First-principles data

HSE12s gives WSnS2Te2 (Cm) a density of states within about 0.2 eV of the Fermi level of 0.281 states/eV per atom.

BEEF-vdW gives the (1 0 0) surface of Ir8Cu intermetallic (I4/mmm) (8.1-Å-thick slab) a density of states within about 0.2 eV of the Fermi level of 1.330 states/eV per atom.

HSE12 gives iodine-site selenium in BaTeI (C2/m) (substituted fraction x = 1/10) (remark: doubtful) a net spin moment of the cell of 1 μB.

PET-OMat-S (machine-learned potential) predicts that AgZnGa intermetallic (P3m1) (remark: without LO-TO splitting) has a highest zone-center phonon of 167 cm⁻¹.

DFT-LDA gives half-Heusler TaIrGe a hole mass (harmonic mean over directions) of 0.605 m_e.

r2SCAN meta-GGA predicts that a neutral missing thallium atom in Tl2PbHfS4 (thallium lead hafnium sulfide) (C2/c) (32-atom cell, μ_i = μ_i(pure element)) has a formation energy of 1.54 eV.

EV93 gives the (101) surface of SrYSe2F (P4/nmm) (7.8 Å film) an electron affinity of 2.21 eV.

HSE06 hybrid DFT predicts that InAl3P2As2 (Cm) has a volume of 22.9 Å³ per atom.

WC gives the (11-20) surface of Mg2Au4AgAl intermetallic (R-3m) (11.4-Å-thick slab) (remark: doubtful: it includes the strain energy of another functional's geometry) a surface energy of 1.17 J/m².

HSE06 hybrid DFT predicts that a neutral hafnium interstitial in Hf6PdIn2 intermetallic (P-62m) (27-atom cell, μ_i = μ_i(pure element)) (remark: doubtful: it includes the strain energy of another functional's geometry) has a formation energy of 5.25 eV.

HSE06 hybrid DFT predicts that the (1 0 0) surface of Ba2Sc2Sb2P (I4/mmm) (9.8-Å-thick slab) (remark: doubtful: it includes the strain energy of another functional's geometry) has a surface energy of 0.61 J/m².

GGA-PBEsol gives Au substituting for Ir in Ca2Ir2GaAl (C2/c) (1 in 8) (remark: doubtful) a substitution energy of -0.33 eV.

PBEsol+DMFT predicts that alpha-ferrous molybdate (C2/m) has a largest lasting moment of a d shell in the paramagnet of 3.784 μB and a largest instantaneous moment of a d shell of 3.825 μB.

evGW0@r²SCAN gives a neutral indium-on-scandium antisite defect (site 2 of 2) in Sc3In3Ga2N8 (scandium indium gallium nitride) (C2/m) (cell size N_atoms = 48) a calculated widest gap near the Fermi level of 2.187 eV and a calculated gap between filled and empty levels of 2.187 eV.

r2SCAN meta-GGA gives MgV2Cl6 (C2/m) (remark: not the ground state) a magnetic moment of 0.67 μB per atom.

SevenNet-0 (machine-learned potential) gives a neutral Tl interstitial in ThTl2F6 (P-62m) (27-atom cell, from the pure elements) (remark: doubtful: the cell, or its vacuum, may be too small for this result) a formation energy of 1.34 eV.